Computed values

| formula | symmetry | functional | computed VBM–CBM gap [eV] |
|---|---|---|---|
| tetragonal ordered GaSb0.5P0.5 | P-4m2 | HSE06 hybrid DFT | 0.83 |
| triclinic rubidium bismuth bromide (RbBi2Br7) | P-1 | r²SCAN+rVV10 | 3.19 |
| Rb2Tl2PbO6 | C2/m | HSE06 hybrid DFT | 2.16 |
| In2TeSe4 | I4/m | an optimally tuned hybrid with spin-orbit coupling | 2.19 |
| monoclinic RhHg7Cs8H8F48 | Cm | HSE06 hybrid DFT | 0.00 |
| rhombohedral InCdSbTe | R3m | HSE06 hybrid DFT | 0.70 |
| orthorhombic Rb2SnO3 (rubidium stannate) | Cmcm | HSE06 hybrid DFT | 3.94 |
| tetragonal indium aluminum nitride (In2AlN3) | I-4m2 | HSE06 hybrid DFT | 1.55 |